First-principles data

## Cs2Au2HfSe4 [C222]
PBEsol results
remark: doubtful
static dielectric constant: 10